Simulation summary

formula	symmetry	case	lab value	method	remark	result
Ti4HfSiN2	P-6m2	-	-	PET-OMat-S (machine-learned potential)	-	single-crystal elastic constant C44 49.47 GPa; Voigt-Reuss-Hill Poisson ratio ν_VRH 0.322; longitudinal sound velocity v_l (polycrystalline) 5.974 km/s; S-wave velocity of the polycrystalline material 3.060 km/s; θ_D from elastic constants 427.1 K
Mg2Y3Al	P-3m1	-	-	PET-OMat-S (machine-learned potential)	-	single-crystal elastic constant C44 26.27 GPa; Voigt-Reuss-Hill Poisson ratio ν_VRH 0.232; longitudinal sound velocity v_l (polycrystalline) 4.870 km/s; S-wave velocity of the polycrystalline material 2.875 km/s; θ_D from elastic constants 320.8 K
calcium tungstate	I4_1/a	-	C44 33.5 GPa (tetragonal, single crystal, 298 K), Poisson's ratio 0.299 (tetragonal, 293 K, Hill average of single-crystal elastic constants), longitudinal speed of sound 4.553 km/s (tetragonal, 295 K, Hill average of single-crystal elastic constants), transverse speed of sound 2.466 km/s (tetragonal, 293 K, Hill average of single-crystal elastic constants), Debye temperature 355 K	MACE-MPA-0 (machine-learned potential)	-	single-crystal elastic constant C44 14.43 GPa; Voigt-Reuss-Hill Poisson ratio ν_VRH 0.413; longitudinal sound velocity v_l (polycrystalline) 3.847 km/s; S-wave velocity of the polycrystalline material 1.480 km/s; θ_D from elastic constants 208.9 K
Hf2ZrSiSe8	P-42m	-	-	SevenNet-0 (machine-learned potential)	-	single-crystal elastic constant C44 16.68 GPa; Voigt-Reuss-Hill Poisson ratio ν_VRH 0.403; longitudinal sound velocity v_l (polycrystalline) 4.158 km/s; S-wave velocity of the polycrystalline material 1.676 km/s; θ_D from elastic constants 198.8 K
NbMn4Mo5	P4/mmm	-	-	PET-OMat-S (machine-learned potential)	-	single-crystal elastic constant C44 58.08 GPa; Voigt-Reuss-Hill Poisson ratio ν_VRH 0.349; longitudinal sound velocity v_l (polycrystalline) 5.126 km/s; S-wave velocity of the polycrystalline material 2.470 km/s; θ_D from elastic constants 341.4 K
dicobalt boride	I4/mcm	-	-	PET-OMat-S (machine-learned potential)	-	single-crystal elastic constant C44 112.7 GPa; Voigt-Reuss-Hill Poisson ratio ν_VRH 0.307; longitudinal sound velocity v_l (polycrystalline) 7.074 km/s; S-wave velocity of the polycrystalline material 3.736 km/s; θ_D from elastic constants 605.6 K
Y2MnZn4Ga3	P-4m2	-	-	PET-OMat-S (machine-learned potential)	-	single-crystal elastic constant C44 45.33 GPa; Voigt-Reuss-Hill Poisson ratio ν_VRH 0.288; longitudinal sound velocity v_l (polycrystalline) 4.418 km/s; S-wave velocity of the polycrystalline material 2.411 km/s; θ_D from elastic constants 303.3 K
MoTi4N5	I4/mmm	in the HfTi4N5 lattice	-	SevenNet-0 (machine-learned potential)	-	single-crystal elastic constant C44 58.37 GPa; Voigt-Reuss-Hill Poisson ratio ν_VRH 0.323; longitudinal sound velocity v_l (polycrystalline) 7.873 km/s; S-wave velocity of the polycrystalline material 4.024 km/s; θ_D from elastic constants 620.7 K
SrNb2Se6	P-31m	-	-	SevenNet-l3i5+D3(BJ) (machine-learned potential)	-	single-crystal elastic constant C44 8.52 GPa; Voigt-Reuss-Hill Poisson ratio ν_VRH 0.412; longitudinal sound velocity v_l (polycrystalline) 3.193 km/s; S-wave velocity of the polycrystalline material 1.233 km/s; θ_D from elastic constants 139.6 K
W2CrMo	P4/mmm	-	-	MACE-MPA-0 (machine-learned potential)	-	single-crystal elastic constant C44 118.8 GPa; Voigt-Reuss-Hill Poisson ratio ν_VRH 0.326; longitudinal sound velocity v_l (polycrystalline) 6.122 km/s; S-wave velocity of the polycrystalline material 3.111 km/s; θ_D from elastic constants 421.6 K
MoCrIr6	P4/mmm	-	-	MACE-MPA-0 (machine-learned potential)	-	single-crystal elastic constant C44 258.8 GPa; Voigt-Reuss-Hill Poisson ratio ν_VRH 0.226; longitudinal sound velocity v_l (polycrystalline) 5.885 km/s; S-wave velocity of the polycrystalline material 3.502 km/s; θ_D from elastic constants 474.6 K
Pt5GaAs	P4/mmm	-	-	PET-OMat-S (machine-learned potential)	-	single-crystal elastic constant C44 62.94 GPa; Voigt-Reuss-Hill Poisson ratio ν_VRH 0.354; longitudinal sound velocity v_l (polycrystalline) 4.072 km/s; S-wave velocity of the polycrystalline material 1.934 km/s; θ_D from elastic constants 256.3 K
GeSeS	P4/mbm	-	-	SevenNet-l3i5 (machine-learned potential)	-	single-crystal elastic constant C44 16.41 GPa; Voigt-Reuss-Hill Poisson ratio ν_VRH 0.362; longitudinal sound velocity v_l (polycrystalline) 4.420 km/s; S-wave velocity of the polycrystalline material 2.054 km/s; θ_D from elastic constants 246.0 K
LiTiPt6	P4/mmm	-	-	PET-OMat-S (machine-learned potential)	-	single-crystal elastic constant C44 119.3 GPa; Voigt-Reuss-Hill Poisson ratio ν_VRH 0.293; longitudinal sound velocity v_l (polycrystalline) 4.389 km/s; S-wave velocity of the polycrystalline material 2.375 km/s; θ_D from elastic constants 320.6 K
CoNi3PtGe	P3m1	-	-	MACE-MPA-0 (machine-learned potential)	-	single-crystal elastic constant C44 27.48 GPa; Voigt-Reuss-Hill Poisson ratio ν_VRH 0.394; longitudinal sound velocity v_l (polycrystalline) 4.765 km/s; S-wave velocity of the polycrystalline material 1.991 km/s; θ_D from elastic constants 290.9 K
Co4CuIn5	P4/mmm	-	-	PET-OMat-S (machine-learned potential)	-	single-crystal elastic constant C44 59.85 GPa; Voigt-Reuss-Hill Poisson ratio ν_VRH 0.340; longitudinal sound velocity v_l (polycrystalline) 4.137 km/s; S-wave velocity of the polycrystalline material 2.036 km/s; θ_D from elastic constants 272.1 K
Hf5Sc2N3	R-3m	-	-	PET-MAD-S 1.6 (machine-learned potential)	-	single-crystal elastic constant C44 74.08 GPa; Voigt-Reuss-Hill Poisson ratio ν_VRH 0.210; longitudinal sound velocity v_l (polycrystalline) 4.824 km/s; S-wave velocity of the polycrystalline material 2.924 km/s; θ_D from elastic constants 377.9 K
PtCo2PdNi4	P-4m2	-	-	SevenNet-l3i5 (machine-learned potential)	-	single-crystal elastic constant C44 99.50 GPa; Voigt-Reuss-Hill Poisson ratio ν_VRH 0.331; longitudinal sound velocity v_l (polycrystalline) 5.257 km/s; S-wave velocity of the polycrystalline material 2.644 km/s; θ_D from elastic constants 384.5 K
InAl3P3As	P3m1	in the GaAl3P3As lattice	-	MACE-MPA-0 (machine-learned potential)	-	single-crystal elastic constant C44 29.78 GPa; Voigt-Reuss-Hill Poisson ratio ν_VRH 0.344; longitudinal sound velocity v_l (polycrystalline) 6.555 km/s; S-wave velocity of the polycrystalline material 3.195 km/s; θ_D from elastic constants 384.5 K
Fe3Cu2	P-3m1	-	-	EAM (force field)	-	single-crystal elastic constant C44 7.77 GPa; Voigt-Reuss-Hill Poisson ratio ν_VRH 0.433; longitudinal sound velocity v_l (polycrystalline) 4.747 km/s; S-wave velocity of the polycrystalline material 1.630 km/s; θ_D from elastic constants 229.1 K
Pt5Cu	P-62m	-	-	EAM (force field)	-	single-crystal elastic constant C44 46.29 GPa; Voigt-Reuss-Hill Poisson ratio ν_VRH 0.384; longitudinal sound velocity v_l (polycrystalline) 4.083 km/s; S-wave velocity of the polycrystalline material 1.771 km/s; θ_D from elastic constants 244.6 K
RuCu3Al6	P3m1	-	-	SevenNet-0 (machine-learned potential)	-	single-crystal elastic constant C44 24.37 GPa; Voigt-Reuss-Hill Poisson ratio ν_VRH 0.395; longitudinal sound velocity v_l (polycrystalline) 5.391 km/s; S-wave velocity of the polycrystalline material 2.250 km/s; θ_D from elastic constants 306.2 K
Mg4CoPd2Ag	R-3m	-	-	PET-OMat-S (machine-learned potential)	not the ground state	single-crystal elastic constant C44 19.55 GPa; Voigt-Reuss-Hill Poisson ratio ν_VRH 0.383; longitudinal sound velocity v_l (polycrystalline) 4.157 km/s; S-wave velocity of the polycrystalline material 1.812 km/s; θ_D from elastic constants 240.7 K
GeSnTe2	P4/mmm	-	-	GAM	-	single-crystal elastic constant C44 18.99 GPa; Voigt-Reuss-Hill Poisson ratio ν_VRH 0.185; longitudinal sound velocity v_l (polycrystalline) 3.419 km/s; S-wave velocity of the polycrystalline material 2.125 km/s; θ_D from elastic constants 216.8 K
Ni5CuAl4	P4/mmm	-	-	MACE-MPA-0 (machine-learned potential)	-	single-crystal elastic constant C44 115.7 GPa; Voigt-Reuss-Hill Poisson ratio ν_VRH 0.334
CaFeAuSi2	I-4m2	-	-	PET-OMat-S (machine-learned potential)	not the ground state	single-crystal elastic constant C44 54.82 GPa; Voigt-Reuss-Hill Poisson ratio ν_VRH 0.263; longitudinal sound velocity v_l (polycrystalline) 4.812 km/s; S-wave velocity of the polycrystalline material 2.730 km/s; θ_D from elastic constants 348.9 K
Ba2TaPbO6	P4/mmm	-	-	MACE-MPA-0 (machine-learned potential)	-	single-crystal elastic constant C44 40.30 GPa; Voigt-Reuss-Hill Poisson ratio ν_VRH 0.289; longitudinal sound velocity v_l (polycrystalline) 4.908 km/s; S-wave velocity of the polycrystalline material 2.672 km/s; θ_D from elastic constants 351.0 K
YPt2Ge2	P4/nmm	-	-	PET-OMat-S (machine-learned potential)	-	single-crystal elastic constant C44 42.37 GPa; Voigt-Reuss-Hill Poisson ratio ν_VRH 0.421; longitudinal sound velocity v_l (polycrystalline) 3.730 km/s; S-wave velocity of the polycrystalline material 1.378 km/s; θ_D from elastic constants 175.3 K
Cr2TiZr2N5	R3m	-	-	MACE-MPA-0 (machine-learned potential)	-	single-crystal elastic constant C44 125.5 GPa; Voigt-Reuss-Hill Poisson ratio ν_VRH 0.295; longitudinal sound velocity v_l (polycrystalline) 7.536 km/s; S-wave velocity of the polycrystalline material 4.065 km/s; θ_D from elastic constants 624.8 K
RbYbSe2	P6_3/mmc	in the KYbSe2 lattice	-	PET-OMat-S (machine-learned potential)	-	single-crystal elastic constant C44 29.88 GPa; Voigt-Reuss-Hill Poisson ratio ν_VRH 0.259; longitudinal sound velocity v_l (polycrystalline) 3.683 km/s; S-wave velocity of the polycrystalline material 2.100 km/s; θ_D from elastic constants 227.1 K
Mg3Hg5S8	R3m	-	-	MACE-MPA-0 (machine-learned potential)	-	single-crystal elastic constant C44 13.76 GPa; Voigt-Reuss-Hill Poisson ratio ν_VRH 0.358; longitudinal sound velocity v_l (polycrystalline) 3.680 km/s; S-wave velocity of the polycrystalline material 1.732 km/s; θ_D from elastic constants 196.7 K
GaAl4BP6	P3m1	-	-	PET-OMAD-S (machine-learned potential)	-	single-crystal elastic constant C44 40.76 GPa; Voigt-Reuss-Hill Poisson ratio ν_VRH 0.279; empirically estimated Vickers hardness 6.876 GPa; longitudinal sound velocity v_l (polycrystalline) 7.362 km/s; S-wave velocity of the polycrystalline material 4.074 km/s; θ_D from elastic constants 507.5 K